Simulation summary

[PET-OMat-S (machine-learned potential)] AuCu4 (space group I4/m): C44 = 57.52 GPa, VRH Poisson's ratio = 0.387, v_L (polycrystal) = 4.026 km/s, transverse sound velocity v_t of the polycrystalline aggregate = 1.730 km/s, elastic-constant Debye temperature T_D = 246.9 K
[DFT-r2SCAN] AuAg2Sn (space group P3m1): C44 = -7.42 GPa, intraband plasma frequency ω_p (isotropic average) = 8.386 eV, bare in-plane plasma frequency ω_p,ab = 8.831 eV, intraband plasma energy for polarisation parallel to the c axis = 7.415 eV, bulk resistivity × MFP, directional mean = 9.426 10⁻¹⁶ Ω m², ρ_0λ within the basal plane = 8.398 10⁻¹⁶ Ω m²
[PET-OMAD-S (machine-learned potential)] Na3Sr3P2Sb (space group P-62m): C44 = 29.21 GPa, VRH Poisson's ratio = 0.201, v_L (polycrystal) = 4.414 km/s, transverse sound velocity v_t of the polycrystalline aggregate = 2.701 km/s, elastic-constant Debye temperature T_D = 297.5 K
[PET-OMat-S (machine-learned potential)] LaCoH6 (space group R-3m): C44 = 35.81 GPa, VRH Poisson's ratio = 0.234, v_L (polycrystal) = 5.019 km/s, transverse sound velocity v_t of the polycrystalline aggregate = 2.957 km/s, elastic-constant Debye temperature T_D = 479.5 K
[SevenNet-l3i5 (machine-learned potential)] Zr2N2O (space group I4/mmm): C44 = 16.09 GPa, VRH Poisson's ratio = 0.396, v_L (polycrystal) = 6.704 km/s, transverse sound velocity v_t of the polycrystalline aggregate = 2.786 km/s, elastic-constant Debye temperature T_D = 356.0 K
[DFT-PBEsol] In2Al2PBi3 (space group P3m1): C44 = 15.89 GPa, VRH Poisson's ratio = 0.311, v_L (polycrystal) = 3.360 km/s, transverse sound velocity v_t of the polycrystalline aggregate = 1.759 km/s, elastic-constant Debye temperature T_D = 185.3 K
[PET-MAD-S 1.6 (machine-learned potential)] NbW3Mo2C3 (space group P3m1): C44 = 109.3 GPa, VRH Poisson's ratio = 0.309, v_L (polycrystal) = 5.877 km/s, transverse sound velocity v_t of the polycrystalline aggregate = 3.089 km/s, elastic-constant Debye temperature T_D = 440.6 K
[PET-OMat-S (machine-learned potential)] HfIr4Al3 (space group P4/mmm): C44 = 98.03 GPa, VRH Poisson's ratio = 0.294, v_L (polycrystal) = 4.985 km/s, transverse sound velocity v_t of the polycrystalline aggregate = 2.692 km/s, elastic-constant Debye temperature T_D = 364.4 K
[PET-OMAD-S (machine-learned potential)] TaCuGa2 (space group P4/mmm): C44 = 71.71 GPa, VRH Poisson's ratio = 0.296, v_L (polycrystal) = 4.525 km/s, transverse sound velocity v_t of the polycrystalline aggregate = 2.435 km/s, elastic-constant Debye temperature T_D = 332.3 K
[PET-OMAD-S (machine-learned potential)] Cd5HgZn2Te8 (space group P3m1): C44 = 12.70 GPa, VRH Poisson's ratio = 0.340, v_L (polycrystal) = 3.184 km/s, transverse sound velocity v_t of the polycrystalline aggregate = 1.567 km/s, elastic-constant Debye temperature T_D = 163.8 K
[DFT-PBEsol] KAuICl (space group R3m): C44 = 0.22 GPa
[PET-OMat-S (machine-learned potential)] W2Ir3Zn (space group P4/mmm): C44 = 152.3 GPa, VRH Poisson's ratio = 0.276, v_L (polycrystal) = 4.883 km/s, transverse sound velocity v_t of the polycrystalline aggregate = 2.717 km/s, elastic-constant Debye temperature T_D = 366.4 K